{"formula": "CoAu₂Cu₃Sn₆", "sg": "P3m1, no. 156", "xc": "AM05", "remark": "doubtful: it includes the strain energy of another functional's geometry", "E_form [eV/atom]": -0.02}
{"formula": "C6HF5O", "sg": "Cc", "case": "-2% uniaxial strain along [100]", "xc": "r²SCAN+D3(BJ)-ATM", "conduction-band effective mass [m_e]": 0.65}
{"formula": "Mg₂HfGeO₆", "sg": "R3, no. 146", "case": "ordered R3 structure with 54% unlike-atom pairs", "xc": "HSE06 hybrid DFT", "volume [A^3/atom]": 10.4}
{"formula": "BaFeTeO₆", "sg": "P312, no. 149", "xc": "HSE06 hybrid DFT", "magnetization M [μB/atom]": 0.22}
{"formula": "BaCoNi₃O₈", "sg": "R3̄m, no. 166", "xc": "DFT (PBEsol)", "v_t (polycrystal) [km s⁻¹]": 2.708, "Θ_D (elastic) [K]": 385.5}
{"formula": "V4Pd", "sg": "Fmmm", "case": "at 12 GPa", "xc": "HSE06 hybrid DFT", "bulk elastic modulus [GPa]": 252}
{"formula": "LiMgFeO₃", "sg": "Imm2, no. 44", "xc": "PBEsol+DMFT", "largest lasting magnetic moment of any d shell in the paramagnetic regime [μB]": 4.702, "instantaneous d-shell moment (maximum over sites) [μB]": 4.728}
{"formula": "In₅Te₆", "sg": "C2/m, no. 12", "xc": "PET-OMAD-S (machine-learned potential)", "polycrystalline shear modulus in the Voigt-Reuss-Hill approximation [GPa]": 18.56, "VRH Young's modulus [GPa]": 47.11, "Poisson's ratio (Voigt–Reuss–Hill average)": 0.269, "longitudinal sound speed in the polycrystalline material [km s⁻¹]": 2.950, "v_t (polycrystal) [km s⁻¹]": 1.658, "Θ_D (elastic) [K]": 176.9}